DFT results

CHf<sub>2</sub>N<sub>3</sub>Nb<sub>2</sub> [P4/mmm], Ti<sub>Hf</sub> (next to 6 N), 1/8 substitution | DFT (PBEsol) | substitution energy: 0.10 eV
indium bismuthide [P4/nmm], P<sub>In</sub>, 1/16 substitution | DFT (PBEsol) | substitution energy: 0.76 eV
LiNbO3-type zinc metatitanate, Rh<sub>Zn</sub>, 1/8 substitution | r2SCAN meta-GGA | substitution energy: 3.03 eV
MgSc<sub>2</sub>Zn [P4mm], Al<sub>Zn</sub>, 1/8 substitution | r2SCAN meta-GGA | substitution energy: -0.08 eV